Calculated properties

crystal, space group, case, theory, N(E) within ~0.4 eV of EF [states/eV per atom]
CdTi, #129, -, HSE06, 0.396
LaScZr2P4, P2/m, 1 + 1 superlattice, SG4, 0.372